r2SCAN+rVV10 predicts that Ba2HfSeS3 (Immm) has a DOS-weighted average of E − E_VBM over occupied S 3p states of -1.67 eV.